Simulation summary

crystal; space group; theory; result
AgAuZn2; P4/mmm; r2SCAN meta-GGA; "rms Fermi velocity 14.68 10⁵ m/s; a-axis plasma energy ħω_p 9.28 eV; plasma frequency ω_p along b 9.28 eV; intraband plasma frequency for c-axis polarisation 8.86 eV"
cubic MgHf₃N₄; Pm3̄m; r2SCAN meta-GGA; rms Fermi velocity 11.73 10⁵ m/s
rhombohedral GaAl₄; R3̄m; r2SCAN meta-GGA; "rms Fermi velocity 13.47 10⁵ m/s; a-axis plasma energy ħω_p 10.70 eV; plasma frequency ω_p along b 10.70 eV; intraband plasma frequency for c-axis polarisation 10.47 eV"
KBaBiNbO6; F-43m; r2SCAN meta-GGA; "rms Fermi velocity 5.24 10⁵ m/s; a-axis plasma energy ħω_p 3.00 eV; plasma frequency ω_p along b 3.00 eV; intraband plasma frequency for c-axis polarisation 3.00 eV"
Cu2In3Al; R3m; r2SCAN meta-GGA; "rms Fermi velocity 12.10 10⁵ m/s; a-axis plasma energy ħω_p 7.89 eV; plasma frequency ω_p along b 7.89 eV; intraband plasma frequency for c-axis polarisation 7.54 eV"
L12 Cu3Au; Pm-3m; r2SCAN meta-GGA; "rms Fermi velocity 10.31 10⁵ m/s; a-axis plasma energy ħω_p 7.58 eV; plasma frequency ω_p along b 7.58 eV; intraband plasma frequency for c-axis polarisation 7.58 eV"
tetragonal Zr₄O₅N; P4̄2m; r2SCAN meta-GGA; "rms Fermi velocity 4.10 10⁵ m/s; a-axis plasma energy ħω_p 3.39 eV; plasma frequency ω_p along b 3.39 eV; intraband plasma frequency for c-axis polarisation 1.85 eV"
rhombohedral AgGa₃; R3̄m; r2SCAN meta-GGA; "rms Fermi velocity 12.86 10⁵ m/s; a-axis plasma energy ħω_p 9.42 eV; plasma frequency ω_p along b 9.42 eV; intraband plasma frequency for c-axis polarisation 6.62 eV"
rhombohedral InSnF₆; R3̄; r2SCAN meta-GGA; "rms Fermi velocity 4.71 10⁵ m/s; a-axis plasma energy ħω_p 2.58 eV; plasma frequency ω_p along b 2.58 eV; intraband plasma frequency for c-axis polarisation 2.83 eV"
K2SnNb3O8F; Cm; r2SCAN meta-GGA; rms Fermi velocity 4.69 10⁵ m/s
NbW3; Pm-3n; r2SCAN meta-GGA; rms Fermi velocity 3.85 10⁵ m/s
tetragonal Ba₃Nb₂O₇; I4/mmm; r2SCAN meta-GGA; "rms Fermi velocity 5.29 10⁵ m/s; a-axis plasma energy ħω_p 3.99 eV; plasma frequency ω_p along b 3.99 eV; intraband plasma frequency for c-axis polarisation 0.94 eV"
orthorhombic Rh₅Si₃; Pbam; r2SCAN meta-GGA; "rms Fermi velocity 2.76 10⁵ m/s; a-axis plasma energy ħω_p 3.06 eV; plasma frequency ω_p along b 2.18 eV; intraband plasma frequency for c-axis polarisation 3.03 eV"
tetragonal YMg₂; I4/mmm; r2SCAN meta-GGA; "rms Fermi velocity 5.83 10⁵ m/s; a-axis plasma energy ħω_p 5.02 eV; plasma frequency ω_p along b 5.02 eV; intraband plasma frequency for c-axis polarisation 4.48 eV"
monoclinic Nb₂O₃F₃; C2/c; r2SCAN meta-GGA; rms Fermi velocity 4.24 10⁵ m/s
hexagonal copper(I) telluride (Cu₂Te); P6₃/mmc; r2SCAN meta-GGA; "rms Fermi velocity 5.12 10⁵ m/s; a-axis plasma energy ħω_p 4.13 eV; plasma frequency ω_p along b 4.13 eV; intraband plasma frequency for c-axis polarisation 5.20 eV"
As2Te; P-3m1; r2SCAN meta-GGA; "rms Fermi velocity 15.14 10⁵ m/s; a-axis plasma energy ħω_p 10.67 eV; plasma frequency ω_p along b 10.67 eV; intraband plasma frequency for c-axis polarisation 10.77 eV"
orthorhombic MoON; Pmn2₁; r2SCAN meta-GGA; "rms Fermi velocity 3.47 10⁵ m/s; a-axis plasma energy ħω_p 4.20 eV; plasma frequency ω_p along b 1.90 eV; intraband plasma frequency for c-axis polarisation 3.10 eV"
orthorhombic Rh₄Si₃As; Cmc2₁; r2SCAN meta-GGA; "rms Fermi velocity 5.43 10⁵ m/s; a-axis plasma energy ħω_p 4.90 eV; plasma frequency ω_p along b 1.68 eV; intraband plasma frequency for c-axis polarisation 1.61 eV"
hexagonal AuZn₂; P6̄2m; r2SCAN meta-GGA; "rms Fermi velocity 11.42 10⁵ m/s; a-axis plasma energy ħω_p 7.36 eV; plasma frequency ω_p along b 7.36 eV; intraband plasma frequency for c-axis polarisation 6.04 eV"
PtAu3H; R3m; r2SCAN meta-GGA; "rms Fermi velocity 11.15 10⁵ m/s; a-axis plasma energy ħω_p 8.03 eV; plasma frequency ω_p along b 8.03 eV; intraband plasma frequency for c-axis polarisation 6.78 eV"
TiTaN2; P63/mmc; r2SCAN meta-GGA; "rms Fermi velocity 3.83 10⁵ m/s; a-axis plasma energy ħω_p 3.95 eV; plasma frequency ω_p along b 3.95 eV; intraband plasma frequency for c-axis polarisation 4.89 eV; plasma frequency anisotropy ω_p,max/ω_p,min 1.24"
HfZrB4; P6/mmm; r2SCAN meta-GGA; rms Fermi velocity 9.83 10⁵ m/s
tetragonal Ca₄N₂F; P4/mmm; r2SCAN meta-GGA; rms Fermi velocity 1.82 10⁵ m/s
rocksalt platinum carbide; -; r2SCAN meta-GGA; "rms Fermi velocity 8.13 10⁵ m/s; a-axis plasma energy ħω_p 8.41 eV; plasma frequency ω_p along b 8.41 eV; intraband plasma frequency for c-axis polarisation 8.41 eV"
Sn4SbTe7; P-3m1; r2SCAN meta-GGA; "rms Fermi velocity 4.76 10⁵ m/s; a-axis plasma energy ħω_p 2.82 eV; plasma frequency ω_p along b 2.82 eV; intraband plasma frequency for c-axis polarisation 2.94 eV"
rocksalt lutetium monoselenide; -; r2SCAN meta-GGA; "rms Fermi velocity 9.24 10⁵ m/s; a-axis plasma energy ħω_p 6.89 eV; plasma frequency ω_p along b 6.89 eV; intraband plasma frequency for c-axis polarisation 6.89 eV"
tetragonal MgAu₄Zn₃; P4/mmm; r2SCAN meta-GGA; rms Fermi velocity 14.09 10⁵ m/s
AuCu3-type MgPd₃; -; r2SCAN meta-GGA; "rms Fermi velocity 4.79 10⁵ m/s; a-axis plasma energy ħω_p 5.98 eV; plasma frequency ω_p along b 5.98 eV; intraband plasma frequency for c-axis polarisation 5.98 eV"
Cu2Zn3Ga; P-3m1; r2SCAN meta-GGA; "rms Fermi velocity 12.02 10⁵ m/s; a-axis plasma energy ħω_p 7.86 eV; plasma frequency ω_p along b 7.86 eV; intraband plasma frequency for c-axis polarisation 7.72 eV"
tetragonal diplatinum silicide; -; r2SCAN meta-GGA; "rms Fermi velocity 11.64 10⁵ m/s; a-axis plasma energy ħω_p 6.21 eV; plasma frequency ω_p along b 6.21 eV; intraband plasma frequency for c-axis polarisation 9.22 eV"
orthorhombic Cu₃GaSe₄; Pmn2₁; r2SCAN meta-GGA; "rms Fermi velocity 3.19 10⁵ m/s; a-axis plasma energy ħω_p 2.87 eV; plasma frequency ω_p along b 2.54 eV; intraband plasma frequency for c-axis polarisation 3.15 eV"